Calculations on zinc diarsenide in I4$_{1}$22 with r2SCAN+D4 (remark: doubtful: it includes the strain energy of another functional's geometry) yield an E − E(P-3m1) of -238.1 meV/atom.